Calculated properties

At the GFN1-xTB (tight binding) level, ordered WS1.25Se0.75 (space group P3m1) (remark: doubtful: it relaxed to a cell whose proportions differ from the given one's by over 8%; without LO-TO splitting) shows a highest phonon wavenumber at q = 0 (without LO–TO splitting) of 444 cm⁻¹.
According to r2SCAN, Lu4S3O4 (space group Amm2) (on the lattice of Y4S3O4) (remark: without LO-TO splitting) has a highest phonon wavenumber at q = 0 (without LO–TO splitting) of 546 cm⁻¹.
According to MACE-MPA-0 (machine-learned potential), Ge1 O8 Sn2 Zr1 (space group I-4) (remark: without LO-TO splitting) has a highest phonon wavenumber at q = 0 (without LO–TO splitting) of 696 cm⁻¹.
At the HSE06+D3(BJ) level, Bi3AsS2Se4 (space group Cm) (remark: without LO-TO splitting) shows a highest phonon wavenumber at q = 0 (without LO–TO splitting) of 252 cm⁻¹.